Relaxed structures from a DFT study of Hf on Ti's site at the coherent twin boundary through the cations on (111) in TiN (Fm-3m)

They can include metastable forms and reference structures, such as a clean host or a free molecule. Learned potentials proposed many of the starting structures, and made any amorphous part.

A guest at one site (HfN126Ti125), relaxed in r2SCAN:
252
Lattice="8.9782 0 0 -4.4891 7.7754 0 0 0 34.3876" pbc="T T T"
Ti 1.496 0.864 1.146
Ti 4.489 0.863 1.142
Ti 7.482 0.863 1.142
Ti 0 3.456 1.142
Ti 2.992 3.456 1.142
Ti 5.985 3.456 1.144
Ti -1.496 6.048 1.142
Ti 1.496 6.048 1.146
Ti 4.489 6.048 1.142
N -0.001 1.728 2.358
N 2.994 1.728 2.358
N 5.985 1.729 2.358
N -1.497 4.319 2.358
N 1.496 4.32 2.36
N 4.49 4.319 2.358
N -2.993 6.91 2.358
N 0.001 6.911 2.36
N 2.992 6.911 2.36
Ti 0 0 3.571
Ti 2.993 0 3.571
Ti 5.985 0.004 3.574
Ti -1.496 2.591 3.572
Ti 1.496 2.592 3.571
Ti 4.488 2.591 3.572
Ti -2.993 5.185 3.572
Ti -0.003 5.182 3.574
Ti 2.996 5.182 3.574
N 1.496 0.864 4.803
N 4.493 0.862 4.809
N 7.478 0.862 4.809
N -0.001 3.46 4.809
N 2.993 3.46 4.809
N 5.985 3.456 4.811
N -1.493 6.045 4.809
N 1.496 6.048 4.806
N 4.486 6.045 4.809
Ti -0.013 1.736 6.008
Ti 3.006 1.736 6.008
Ti 5.985 1.731 6.036
Ti -1.499 4.318 6.036
Ti 1.496 4.319 6.036
Ti 4.492 4.318 6.036
Ti -2.993 6.896 6.008
Ti 0 6.912 6.036
Ti 2.993 6.912 6.036
N 1.496 2.618 7.204
N 4.493 2.594 7.224
N 7.478 2.594 7.224
N 0.002 5.185 7.225
N 2.991 5.185 7.225
N 5.985 5.179 7.224
N -1.474 7.762 7.204
N 1.496 7.773 7.225
N 4.466 7.762 7.204
Hf 1.496 0.864 8.525
Ti 4.515 0.868 8.525
Ti 7.456 0.868 8.525
Ti -0.017 3.476 8.525
Ti 3.009 3.476 8.525
Ti 5.985 3.456 8.526
Ti -1.487 6.023 8.525
Ti 1.496 6.048 8.526
Ti 4.48 6.023 8.525
N 1.496 2.618 9.847
N 4.493 2.594 9.827
N 7.478 2.594 9.827
N 0.002 5.185 9.826
N 2.991 5.185 9.826
N 5.985 5.179 9.827
N -1.473 7.762 9.847
N 1.496 7.773 9.826
N 4.466 7.762 9.847
Ti -0.013 1.736 11.043
Ti 3.006 1.736 11.043
Ti 5.985 1.731 11.015
Ti -1.499 4.318 11.015
Ti 1.496 4.319 11.015
Ti 4.492 4.318 11.015
Ti -2.993 6.896 11.043
Ti 0 6.912 11.015
Ti 2.993 6.912 11.015
N 1.496 0.864 12.248
N 4.493 0.863 12.242
N 7.478 0.863 12.242
N -0.001 3.46 12.242
N 2.993 3.46 12.242
N 5.985 3.456 12.24
N -1.493 6.045 12.242
N 1.496 6.048 12.245
N 4.486 6.045 12.242
Ti -0.001 0 13.48
Ti 2.993 0 13.48
Ti 5.985 0.004 13.476
Ti -1.495 2.591 13.479
Ti 1.496 2.592 13.48
Ti 4.488 2.591 13.479
Ti -2.993 5.185 13.479
Ti -0.003 5.182 13.476
Ti 2.996 5.182 13.476
N -0.001 1.728 14.693
N 2.994 1.728 14.693
N 5.985 1.729 14.693
N -1.497 4.319 14.693
N 1.496 4.32 14.691
N 4.49 4.319 14.693
N -2.993 6.91 14.693
N 0 6.911 14.691
N 2.992 6.911 14.691
Ti 1.496 0.864 15.904
Ti 4.489 0.863 15.909
Ti 7.482 0.863 15.909
Ti 0 3.456 15.909
Ti 2.992 3.456 15.909
Ti 5.985 3.456 15.906
Ti -1.496 6.048 15.909
Ti 1.496 6.048 15.904
Ti 4.489 6.048 15.909
N 0 0 17.131
N 2.992 0 17.131
N 5.985 0 17.131
N -1.496 2.592 17.131
N 1.496 2.591 17.131
N 4.489 2.592 17.131
N -2.993 5.183 17.131
N 0 5.184 17.131
N 2.993 5.184 17.131
Ti 0 1.728 18.355
Ti 2.993 1.728 18.355
Ti 5.985 1.728 18.355
Ti -1.497 4.319 18.355
Ti 1.496 4.321 18.354
Ti 4.49 4.319 18.355
Ti -2.993 6.911 18.355
Ti 0.001 6.911 18.354
Ti 2.992 6.911 18.354
N 1.496 0.864 19.569
N 4.489 0.864 19.57
N 7.482 0.864 19.57
N 0 3.456 19.57
N 2.993 3.456 19.57
N 5.985 3.456 19.57
N -1.496 6.048 19.57
N 1.496 6.048 19.57
N 4.489 6.048 19.57
Ti 0.001 0 20.783
Ti 2.992 0 20.783
Ti 5.985 0 20.782
Ti -1.497 2.592 20.783
Ti 1.496 2.591 20.783
Ti 4.489 2.592 20.783
Ti -2.993 5.183 20.783
Ti 0 5.184 20.782
Ti 2.993 5.184 20.782
N 0 1.728 22.02
N 2.993 1.728 22.02
N 5.985 1.728 22.02
N -1.496 4.32 22.02
N 1.496 4.32 22.02
N 4.489 4.32 22.02
N -2.993 6.911 22.02
N 0 6.911 22.02
N 2.992 6.911 22.02
Ti 1.496 0.864 23.239
Ti 4.489 0.864 23.238
Ti 7.482 0.864 23.238
Ti 0 3.455 23.238
Ti 2.993 3.455 23.238
Ti 5.985 3.456 23.24
Ti -1.497 6.048 23.238
Ti 1.496 6.048 23.24
Ti 4.489 6.048 23.238
N 0 0 24.426
N 2.993 0 24.426
N 5.985 0 24.426
N -1.496 2.592 24.426
N 1.496 2.592 24.426
N 4.489 2.592 24.426
N -2.993 5.183 24.426
N 0 5.184 24.426
N 2.993 5.184 24.426
Ti 0 1.728 25.719
Ti 2.993 1.728 25.719
Ti 5.985 1.728 25.719
Ti -1.496 4.32 25.719
Ti 1.496 4.32 25.719
Ti 4.489 4.32 25.719
Ti -2.993 6.911 25.719
Ti 0 6.912 25.719
Ti 2.993 6.912 25.719
N 0 0 27.012
N 2.993 0 27.012
N 5.985 0 27.012
N -1.497 2.592 27.012
N 1.496 2.592 27.012
N 4.489 2.592 27.012
N -2.993 5.183 27.012
N 0 5.184 27.012
N 2.993 5.184 27.012
Ti 1.496 0.864 28.2
Ti 4.489 0.864 28.2
Ti 7.482 0.864 28.2
Ti 0 3.455 28.2
Ti 2.993 3.455 28.2
Ti 5.985 3.456 28.199
Ti -1.497 6.048 28.2
Ti 1.496 6.048 28.198
Ti 4.489 6.048 28.2
N 0 1.728 29.419
N 2.993 1.728 29.419
N 5.985 1.728 29.419
N -1.496 4.32 29.419
N 1.496 4.32 29.419
N 4.489 4.32 29.419
N -2.993 6.911 29.419
N 0 6.911 29.419
N 2.992 6.911 29.419
Ti 0.001 0 30.655
Ti 2.992 0 30.655
Ti 5.985 0 30.656
Ti -1.497 2.592 30.655
Ti 1.496 2.591 30.655
Ti 4.489 2.592 30.655
Ti -2.993 5.183 30.655
Ti 0 5.184 30.656
Ti 2.993 5.184 30.656
N 1.496 0.864 31.869
N 4.489 0.864 31.869
N 7.482 0.864 31.869
N 0 3.456 31.869
N 2.993 3.456 31.869
N 5.985 3.456 31.869
N -1.496 6.048 31.869
N 1.496 6.048 31.868
N 4.489 6.048 31.869
Ti 0 1.728 33.084
Ti 2.993 1.728 33.084
Ti 5.985 1.728 33.083
Ti -1.497 4.319 33.083
Ti 1.496 4.321 33.084
Ti 4.49 4.319 33.083
Ti -2.993 6.911 33.084
Ti 0.001 6.911 33.084
Ti 2.992 6.911 33.084
N 0 0 34.307
N 2.992 0 34.307
N 5.985 0 34.308
N -1.497 2.592 34.308
N 1.496 2.591 34.307
N 4.489 2.592 34.308
N -2.993 5.183 34.308
N 0 5.184 34.308
N 2.993 5.184 34.308

A guest at one site (HfN126Ti125), relaxed in r2SCAN:
252
Lattice="8.9782 0 0 -4.4891 7.7754 0 0 0 34.3876" pbc="T T T"
Ti 5.985 3.456 1.149
Hf 1.496 0.864 1.151
Ti 4.528 0.864 1.155
Ti 7.442 0.864 1.155
Ti -0.02 3.49 1.155
Ti 3.013 3.49 1.155
Ti -1.477 6.013 1.155
Ti 1.496 6.048 1.159
Ti 4.47 6.013 1.155
N -0.029 1.745 2.4
N 3.022 1.745 2.4
N 5.985 1.733 2.385
N -1.501 4.317 2.385
N 1.496 4.321 2.377
N 4.494 4.317 2.385
N -2.993 6.878 2.4
N 0.001 6.911 2.377
N 2.992 6.911 2.377
Ti -1.498 2.592 3.593
Ti 1.496 2.612 3.627
Ti 4.49 2.592 3.593
Ti -2.993 5.182 3.593
Ti 0.005 5.186 3.595
Ti 2.988 5.186 3.595
Ti -1.479 7.765 3.627
Ti 1.496 7.77 3.595
Ti 4.472 7.765 3.627
N 1.496 0.864 4.838
N 4.494 0.867 4.839
N 7.477 0.867 4.839
N -0.005 3.459 4.839
N 2.998 3.459 4.839
N 5.985 3.456 4.847
N -1.496 6.041 4.839
N 1.496 6.048 4.838
N 4.489 6.041 4.839
Ti 0.003 1.726 6.057
Ti 2.99 1.726 6.057
Ti 5.985 1.722 6.058
Ti -1.491 4.323 6.058
Ti 1.496 4.319 6.056
Ti 4.484 4.323 6.058
Ti -2.993 6.915 6.057
Ti -0.001 6.912 6.056
Ti 2.993 6.912 6.056
N 2.994 -0.001 7.246
N 8.977 -0.001 7.246
N -1.497 2.592 7.245
N 1.496 2.593 7.246
N 4.49 2.592 7.245
N -2.993 5.183 7.245
N 0.002 5.185 7.248
N 2.991 5.185 7.248
N 1.496 7.773 7.248
Ti 1.496 0.864 8.538
Ti 4.489 0.865 8.54
Ti 7.482 0.865 8.54
Ti -0.001 3.456 8.54
Ti 2.993 3.456 8.54
Ti 5.985 3.456 8.538
Ti -1.497 6.047 8.54
Ti 1.496 6.048 8.538
Ti 4.49 6.047 8.54
N 0 0 9.832
N 2.993 0 9.832
N 5.985 0 9.832
N -1.497 2.592 9.832
N 1.496 2.592 9.832
N 4.489 2.592 9.832
N -2.993 5.183 9.832
N 0 5.184 9.832
N 2.993 5.184 9.832
Ti 0.001 1.728 11.019
Ti 2.992 1.728 11.019
Ti 5.985 1.728 11.018
Ti -1.496 4.32 11.018
Ti 1.496 4.32 11.018
Ti 4.489 4.32 11.018
Ti -2.993 6.912 11.019
Ti 0 6.911 11.018
Ti 2.993 6.911 11.018
N 1.496 0.864 12.238
N 4.489 0.864 12.237
N 7.482 0.864 12.237
N 0 3.456 12.237
N 2.993 3.456 12.237
N 5.985 3.456 12.237
N -1.496 6.047 12.237
N 1.496 6.048 12.238
N 4.489 6.047 12.237
Ti 0 0 13.475
Ti 2.993 0 13.475
Ti 5.985 0 13.475
Ti -1.496 2.592 13.475
Ti 1.496 2.592 13.475
Ti 4.489 2.592 13.475
Ti -2.993 5.184 13.475
Ti 0 5.184 13.475
Ti 2.993 5.184 13.475
N 0 1.728 14.687
N 2.993 1.728 14.687
N 5.985 1.728 14.687
N -1.496 4.32 14.687
N 1.496 4.32 14.687
N 4.489 4.32 14.687
N -2.993 6.911 14.687
N 0 6.911 14.687
N 2.993 6.911 14.687
Ti 1.496 0.864 15.902
Ti 4.489 0.864 15.902
Ti 7.482 0.864 15.902
Ti 0 3.456 15.902
Ti 2.993 3.456 15.902
Ti 5.985 3.456 15.901
Ti -1.496 6.047 15.902
Ti 1.496 6.048 15.902
Ti 4.489 6.047 15.902
N 0 0 17.125
N 2.993 0 17.125
N 5.985 0 17.126
N -1.496 2.592 17.125
N 1.496 2.592 17.125
N 4.489 2.592 17.125
N -2.993 5.184 17.125
N 0 5.184 17.126
N 2.993 5.184 17.126
Ti 0 1.728 18.349
Ti 2.993 1.728 18.349
Ti 5.985 1.728 18.349
Ti -1.496 4.32 18.349
Ti 1.496 4.32 18.349
Ti 4.489 4.32 18.349
Ti -2.993 6.912 18.349
Ti 0 6.911 18.349
Ti 2.993 6.911 18.349
N 1.496 0.864 19.564
N 4.489 0.864 19.564
N 7.482 0.864 19.564
N 0 3.456 19.564
N 2.993 3.456 19.564
N 5.985 3.456 19.564
N -1.496 6.047 19.564
N 1.496 6.048 19.564
N 4.489 6.047 19.564
Ti 0 0 20.776
Ti 2.993 0 20.776
Ti 5.985 0 20.777
Ti -1.496 2.592 20.776
Ti 1.496 2.592 20.776
Ti 4.489 2.592 20.776
Ti -2.993 5.184 20.776
Ti 0 5.184 20.777
Ti 2.993 5.184 20.777
N 0 1.728 22.013
N 2.993 1.728 22.013
N 5.985 1.728 22.014
N -1.496 4.32 22.014
N 1.496 4.32 22.013
N 4.489 4.32 22.014
N -2.993 6.911 22.013
N 0 6.912 22.013
N 2.993 6.912 22.013
Ti 1.496 0.864 23.232
Ti 4.489 0.864 23.232
Ti 7.482 0.864 23.232
Ti 0 3.456 23.232
Ti 2.993 3.456 23.232
Ti 5.985 3.456 23.232
Ti -1.496 6.048 23.232
Ti 1.496 6.048 23.231
Ti 4.489 6.048 23.232
N 0 0 24.419
N 2.993 0 24.419
N 5.985 0 24.419
N -1.496 2.592 24.42
N 1.496 2.592 24.419
N 4.489 2.592 24.42
N -2.993 5.184 24.42
N 0 5.184 24.419
N 2.993 5.184 24.419
Ti 0 1.728 25.712
Ti 2.993 1.728 25.712
Ti 5.985 1.729 25.712
Ti -1.497 4.319 25.712
Ti 1.496 4.32 25.713
Ti 4.49 4.319 25.712
Ti -2.993 6.912 25.712
Ti 0 6.911 25.713
Ti 2.992 6.911 25.713
N 0.001 0 27.005
N 2.992 0 27.005
N 5.985 0 27.005
N -1.496 2.592 27.006
N 1.496 2.591 27.005
N 4.489 2.592 27.006
N -2.993 5.184 27.006
N 0 5.183 27.005
N 2.993 5.183 27.005
Ti 1.496 0.864 28.199
Ti 4.489 0.863 28.191
Ti 7.482 0.863 28.191
Ti 0.001 3.456 28.191
Ti 2.992 3.456 28.191
Ti 5.985 3.456 28.194
Ti -1.496 6.048 28.191
Ti 1.496 6.048 28.191
Ti 4.488 6.048 28.191
N -0.002 1.729 29.411
N 2.995 1.729 29.411
N 5.985 1.73 29.41
N -1.498 4.319 29.41
N 1.496 4.32 29.412
N 4.491 4.319 29.41
N -2.993 6.909 29.411
N 0.001 6.911 29.412
N 2.992 6.911 29.412
Ti 0.002 0.001 30.649
Ti 2.991 0.001 30.649
Ti 5.985 0.005 30.65
Ti -1.493 2.59 30.649
Ti 1.496 2.589 30.649
Ti 4.486 2.59 30.649
Ti -2.993 5.187 30.649
Ti -0.005 5.181 30.65
Ti 2.997 5.181 30.65
N 1.496 0.864 31.863
N 4.495 0.861 31.861
N 7.476 0.861 31.861
N -0.001 3.462 31.861
N 2.993 3.462 31.861
N 5.985 3.456 31.861
N -1.491 6.044 31.861
N 1.496 6.048 31.853
N 4.484 6.044 31.861
Ti -0.019 1.739 33.049
Ti 3.012 1.739 33.049
Ti -2.993 6.889 33.049
Ti 5.985 1.732 33.086
Ti -1.5 4.318 33.086
Ti 1.496 4.322 33.085
Ti 4.493 4.318 33.086
Ti 0.002 6.91 33.085
Ti 2.99 6.91 33.085
N -1.497 2.592 34.312
N 1.496 2.626 34.288
N 4.49 2.592 34.312
N -2.993 5.183 34.312
N 0.004 5.186 34.306
N 2.989 5.186 34.306
N -1.467 7.758 34.288
N 1.496 7.771 34.306
N 4.46 7.758 34.288
